Calculated properties

At the phonons at Γ and the response to a field (r2SCAN) level, Ca3SnSe4 (R-3m) (temperature: 600, bands: hse06, carriers: holes, doping: 19) shows a DC dielectric constant specified in the AMSET settings of 27.5 and an effective PO phonon energy ħω_PO of 22 meV. At the r2SCAN+rVV10 level, HgCd2Se3 (Cc) shows a r2SCAN-BTE κ_l ∥ a at 300 K of 0.78 W m⁻¹ K⁻¹, a lattice thermal cond. κ_latt ∥ b (T = 300 K, r2SCAN, Boltzmann eq.) of 0.67 W m⁻¹ K⁻¹, a c-axis phonon thermal conductivity κ_ph at T = 300 K (Boltzmann transport equation, r²SCAN meta-GGA) of 0.80 W m⁻¹ K⁻¹, a phonon MFP at 50% of cumulative κ_L at 300 K from the Boltzmann transport equation with r2SCAN of 10.7 nm, an isotope-pure κ_ph at T = 300 K, averaged over directions (BTE, r2SCAN) of 0.75 W m⁻¹ K⁻¹ and a 4-phonon to total scattering rate ratio for heat-carrying modes (phonon BTE, r2SCAN, 300 K) of 36.3 %.